Simulation summary

[DFT (PBEsol)] cubic BaMoO3, (100) surface plane: specific surface energy = 1.27 J/m^2
[r²SCAN+rVV10] cubic ordered Ga0.25Al0.75Sb (P-43m), (100) surface plane: specific surface energy = 1.01 J/m^2
[DFT (r2SCAN)] orthorhombic Ca-Au-Ga compound Ca2Au3Ga5 (Ibam), (021) surface plane: specific surface energy = 0.94 J/m^2
[DFT (r2SCAN)] tetragonal Er2TeO6 (P42/mnm), (001) surface plane: specific surface energy = 1.47 J/m^2
[DFT (r2SCAN)] tetragonal MgCdSn2As4 (magnesium cadmium tin arsenide) (I-4), (102) surface plane: specific surface energy = 0.64 J/m^2
[DFT (r2SCAN)] monoclinic Ba-Pd-Bi compound BaPd2Bi2 (P21/m), (11-2) surface plane: specific surface energy = 0.64 J/m^2
[DFT (r2SCAN)] orthorhombic Mg-Ti-Ir compound Mg2TiIr3 (Cmmm), (010) surface plane: specific surface energy = 2.16 J/m^2
[DFT (r2SCAN)] ZnAlAsSe (R3m), (11-20) surface: specific surface energy = 0.64 J/m^2
[r²SCAN+rVV10] Ac2SnTe (I41/amd), (100) surface: specific surface energy = 0.63 J/m^2
[DFT (r2SCAN)] rhombohedral Zr-Nb-Re compound Zr2Nb3Re (R-3m), (20-25) surface plane: specific surface energy = 2.53 J/m^2
[DFT (r2SCAN)] BaMg4Si3 (P4/mmm), (112) surface: specific surface energy = 0.88 J/m^2
[DFT (r2SCAN)] tetragonal Y-Cu-Cd compound Y2Cu2Cd (P4/mbm), (110) surface plane: specific surface energy = 1.29 J/m^2
[DFT (r2SCAN)] triclinic Ni16GeP5 (P-1), (101) surface plane, spin polarization neglected: specific surface energy = 1.93 J/m^2
[DFT (r2SCAN)] MnAlSiO5 (Pnnm), (110) surface: specific surface energy = 0.69 J/m^2
[r²SCAN+rVV10] Ba3NiO4 (R-3c), (01-15) surface (remark: perhaps lowered by a distortion): specific surface energy = 0.90 J/m^2
[DFT (r2SCAN)] orthorhombic Hf2TiN (hafnium titanium nitride) (Immm), (103) surface plane: specific surface energy = 1.92 J/m^2